## PbRhZrLi (F4̄3m)
WC results
remark: doubtful
hole effective mass mh* harmonically averaged over directions: 0.925 mₑ

## InTi₃O (Cmmm)
PBEsol results
Debye temperature ΘD from the average sound velocity: 397.4 K

## MoVF₆ (R3̄)
LDA+U results
remark: doubtful: it relaxed to a cell whose proportions differ from the given one's by over 8%
lowest optical-branch frequency at the BZ center (negative for an imaginary mode): 140.8 cm-1

## PbAgSeF (P4/nmm)
r2SCAN results
unit-cell edge length a: 4.127 Å
cell length c: 9.529 Å
calculated density: 8.453 g cm⁻³
mean nearest-neighbour distance: 2.665 Å